First-principles data

triclinic C₁₀H₁₃NO₂S (P1̄) / r2SCAN / r2SCAN band gap without spin-orbit coupling 4.19 eV
Co3CdN (Pm-3m) / r2SCAN / modulus of elasticity in shear 96.3 GPa / modulus of elasticity 249 GPa / Poisson's coefficient ν 0.29 / density 9.02 g/cm3 / hydrostatic bulk modulus 200 GPa / universal anisotropic index 0.07
Y5NiBi2 (Pnma) / r²SCAN+rVV10 / mean Y Bader volume 19.7 Å^3 / mean Ni Bader volume 34.4 Å^3 / mean Bi Bader volume 43.0 Å^3
CsNaTlSb (R3m) / r²SCAN+rVV10 / electron effective mass 0.40 m_e
orthorhombic YAuSi₂ (Cmcm) / r2SCAN / Fermi-level density of states 0.26 per eV per atom
Ba4Nb3O10 (I4/mmm) / r2SCAN / product of resistivity and electron mean free path along the least favourable axis 63.3 ×10⁻¹⁶ Ω m²
tetragonal CaRu₂Sb₂ (I4/mmm) / r2SCAN / ε″ (interband, 3 eV) 6.6 / ε″ (interband, 5 eV) 7.4
Sr5CaAs4 (Immm) / r²SCAN+rVV10 / E_form -1.3 eV/atom
tetragonal NbPt₉Cu₂ (P4/mmm) / r2SCAN / Pt–Cu nearest-neighbor distance 2.70 Å / shortest Pt–Pt distance 2.74 Å / Nb–Pt nearest-neighbor distance 2.77 Å
tetragonal ordered Sr₀.₀₆₂₅Ca₀.₉₃₇₅ (P4/mmm) / r2SCAN / 11 component of the elastic stiffness tensor in Voigt notation 21.9 GPa / 12 component of the elastic stiffness tensor in Voigt notation 15.0 GPa / 13 component of the elastic stiffness tensor in Voigt notation 15.3 GPa / 33 component of the elastic stiffness tensor in Voigt notation 21.7 GPa / 44 component of the elastic stiffness tensor in Voigt notation 16.3 GPa / 66 component of the elastic stiffness tensor in Voigt notation 16.4 GPa
monoclinic ordered Ba₃PBr₁.₅Cl₀.₅ (C2/m) / HSE06 / computed band gap 0.0 eV
monoclinic LiSrCoF₆ (P2₁/c) / r²SCAN+U shifted to the HSE06 gap / n (λ = 589 nm, E at 40° to c) 1.50 / index of refraction at 43° to the a-axis for a wavelength of 589 nm 1.53 / b-axis refractive index at 589 nm 1.53
tetragonal NbAgZn₆ (P4/mmm) / r2SCAN / bulk elastic modulus 116 GPa
trigonal Ta₂CTeS (P3m1) / r²SCAN+rVV10 / occupation n_5d per Ta atom 3.9 / occupation n_2p per C atom 3.4 / band center ε_2p − E_F of occupied C states -5.07 eV / occupation n_5s per Te atom 1.8 / band center ε_5s − E_F of occupied Te states -11.66 eV / occupation n_5p per Te atom 4.1
monoclinic RbNaSO₄ (P2₁/m) / r2SCAN / avg. Bader charge (Rb) 0.90 e / avg. Bader charge (Na) 0.90 e / avg. Bader charge (S) 4.04 e / avg. Bader charge (O) -1.46 e
monoclinic C₇H₅I₂O₂Re (C2/m) / r²SCAN+rVV10 / distance to the convex hull 209 meV per atom / energy of cohesion 5.05 eV/atom / density 3.60 g/cm3 / ΔH_f (incl. SOC) -0.200 eV/atom